Crystal, Symmetry, Case, Method, Remark, Result
AgHg₂AlS₄, "I4̄2m, #121", electrons, HSE06 with spin–orbit coupling, -, Seebeck coefficient at 300 K and a carrier concentration of 1e+18 cm⁻³ -266 μV/K; Seebeck coefficient at 300 K and a carrier concentration of 1e+19 cm⁻³ -102 μV/K; Seebeck coefficient at 300 K and a carrier concentration of 1e+20 cm⁻³ -28 μV/K
LiSmCu₂P₂, "P3̄m1, #164", -, r2SCAN with spin–orbit coupling, "The undoped crystal's own electrons and holes change the coefficient by 10 μV/K or more up to 10²¹ per cm³ at 300 K, up to 10²¹ at 600 K and up to 10²¹ at 900 K, and the second set's often at heavier doping and lower temperature too. Those values, of which some even have their sign reversed, hang on the overlap, and on giving electrons and holes the same relaxation time. r2SCAN can close a real gap. In the DFT code and without spin-orbit coupling, HSE06 gives these bands no gap", intrinsic carrier concentration at 300 K 3.6e+20 cm⁻³; intrinsic carrier concentration at 600 K 3.8e+20 cm⁻³; intrinsic carrier concentration at 900 K 4.3e+20 cm⁻³
ScTi2N3, Immm, -, DFT (r2SCAN), -, "(1/ρ)(dρ/dT) at 300 K 0.45 % per K; 77 K resistivity 1.3 micro-ohm cm; ρ_wire (8 nm, 300 K, best of three axes) 25 micro-ohm cm; current-weighted carrier mean free path ℓ (300 K) 5.0 nm; Drude relaxation time at 300 K 7.0 fs; electronic heat conductivity λe at 300 K by the Wiedemann–Franz–Lorenz law 39 W/(m·K)"
Ti2Ni2InSb, I-42d, at 600 K, DFT (r2SCAN), -, 50% quantile of the κL-weighted phonon frequency distribution for a 100 nm grain size 77 cm^-1; 90% quantile of the κL-weighted phonon frequency distribution for a 100 nm grain size 129 cm^-1